Calculated properties

When Fe3MnB2 in Fmm2, orthorhombic is calculated with HISS, the V/N is 10 Å³/atom.
We ran PET-OMat-S (machine-learned potential) on Pb4SnS3TeSe in Imm2, orthorhombic and found that its ω_max(Γ) of the simulation cell is 208.5 1/cm.
When CdZn4Te5 in R3m, rhombohedral is calculated with HISS, the calculated lowest direct bandgap is 2.260 eV and the harmonic average of the effective mass of holes over crystal directions is 0.315 m₀.
We ran GFN1-xTB (tight binding) on B3N2P in Imm2 (+3.6% biaxial strain in the (100) plane, other dimensions held) and found that its lowest Γ-point phonon frequency excluding acoustic modes (imaginary reported as negative) is 348.3 1/cm.
We ran DFT-PBEsol on BaSc2S2Se2 in Cccm, orthorhombic and found that its average electronic part of the relative permittivity is 5.700 and its static refractive index n(0) averaged over directions is 2.387.
We ran vdW-DF2 on Al3Ge in Pm-3m, cubic and found that its lowest Γ-point phonon frequency excluding acoustic modes (imaginary reported as negative) is -60.00 1/cm.
When MgZrIrIn in F-43m (+3% uniaxial strain along [110], other dimensions held) is calculated with DFT (LDA), the total energy per atom referenced to zero strain is 12.07 meV atom⁻¹ and the uniaxial normal stress (compression negative) is 7.065 GPa.
We ran MACE-MPA-0 (machine-learned potential) on SrNi2Si2 in I4/mmm, tetragonal ((001) biaxial strain, ε = -1.2%) (remark: without LO-TO splitting) and found that its highest-frequency Γ mode without LO–TO splitting is 294 1/cm.
When In6Te5S in Cm, monoclinic is calculated with evGW@r2SCAN, the calculated electronic band gap is 1.3 eV.
When potassium chloride (KCl) in Cmcm, orthorhombic is calculated with r2SCAN+D4, the low-frequency dielectric constant is 4. Experiment gives KCl (Fm-3m) a static permittivity of 5.03 (293 K).
We ran r2SCAN+SOC on MgSc2B6 in P6/mmm and found that its density of states N(E) averaged over approximately EF ± 0.2 eV is 0.189 states/eV per atom.
We ran DFT-HSE06 on AuPd in Pmmn, orthorhombic (remark: doubtful: the average over energy may be far from the value at the Fermi level itself, and can even change the other way) and found that its density of states N(E) averaged over approximately EF ± 0.2 eV is 0.302 states/eV per atom and its average electron speed at the Fermi level is 8.242 10⁵ m/s.
When KNaHgF6 in P312 is calculated with DFT-PBEsol, the incompressibility is 21 GPa.
We ran DFT (LDA) on Cu2Te2Se in R-3m, rhombohedral and found that its calculated electronic band gap is 0.0 eV.
We ran HSE06+BSE on MgLu2HfO6 in R-3, rhombohedral and found that its n_BSE(589 nm) is 2.069.
When BiAlF6 in R-3, rhombohedral (external pressure of 8 GPa) is calculated with PET-MAD-S 1.6 (machine-learned potential), the lowest Γ-point phonon frequency excluding acoustic modes (imaginary reported as negative) is 88.44 1/cm.
We ran DFT-r2SCAN on Sc3Pd2Ga3Si in P-62m, hexagonal and found that its formation enthalpy is -0.8 eV/atom.
We ran MACE-MPA-0 (machine-learned potential) on ScZrAg4Ga2 in P-6m2 and found that its formation enthalpy is -0.2 eV/atom.
When Mn2Co4Al3In3 in I4/mmm, tetragonal is calculated with HISS, the density of states N(E) averaged over approximately EF ± 0.4 eV is 0.292 states/eV per atom, the spin polarization near the Fermi level is -37.16 % and the maximum site-projected spin moment is 4.412 μ_B.
When Hf3S2SeTe3 in R3 (-1% biaxial strain in the (0001) plane) is calculated with r2SCAN+D3(BJ), the V/N is 27 Å³/atom.
When Ag2ScGaSe4 in I-4, tetragonal is calculated with DFT-HSE06, the ρ is 5.054 g/cm³, the average nearest-neighbor distance is 2.503 Å, the a-axis lattice constant is 6.032 Å, the lattice parameter c is 11.67 Å and the average distance from the Sc site to its 4 nearest neighbors is 2.578 Å.
We ran DFT (LDA) on CaZn2GeSi in I-4m2, tetragonal and found that its V/N is 18 Å³/atom.
When V2Pd3 in I4/mmm, tetragonal is calculated with BEEF-vdW (remark: without LO-TO splitting), the highest-frequency Γ mode without LO–TO splitting is 260 1/cm.
When PbMgCd2TeSSe2 in P1, triclinic is calculated with evGW0@PBEsol, the calculated electronic band gap is 2.4 eV.
When CsKH2S2 in Pm, monoclinic ((100) biaxial strain, ε = +2%) is calculated with DFT-HSE06, the calculated lowest direct bandgap is 3.994 eV.
We ran DFT-HSE06 on BaScAu2 in P4/mmm, tetragonal and found that its formation enthalpy is -0.7 eV/atom.
We ran DFT-r2SCAN on AgCuZnPbSe4 in I-4, tetragonal and found that its V/N is 25 Å³/atom.
When Cs3NaMoWO8 in P3m1, trigonal ((0001) biaxial strain, ε = +0.5%) is calculated with DFT-r2SCAN, the a-axis lattice constant is 6.381 Å, the lattice parameter c is 8.236 Å, the ρ is 4.742 g/cm³, the average nearest-neighbor distance is 2.094 Å, the shortest Mo nearest-neighbour distance is 1.754 Å and the first-shell Mo bond distance (max.) is 1.779 Å.
We ran DFT-r2SCAN on SiGe2 in Imm2, orthorhombic and found that its V/N is 22 Å³/atom.
We ran DFT-r2SCAN on BeCd2ZnSe4 in R3m, rhombohedral and found that its calculated lowest direct bandgap is 1.381 eV.
We ran WC on AgIrZn2 in I-4m2, tetragonal (with the lattice vectors of MgIrZn2) and found that its density of states N(E) averaged over approximately EF ± 0.2 eV is 0.434 states/eV per atom and its average electron speed at the Fermi level is 6.009 10⁵ m/s.
We ran optB88-vdW on MgHgO2 in R-3m (remark: doubtful) and found that its harmonic average of the effective mass of holes over crystal directions is 1.380 m₀.